Simulation summary

Crystal	Space group	Case	Theory	Calculated band gap [eV]
HfSn3O8	C222	on the lattice of HfTi3O8	HSE06	5.57
Hf2ZrC3	Cmcm	-2.4% biaxial strain in the (001) plane	LDA	0.00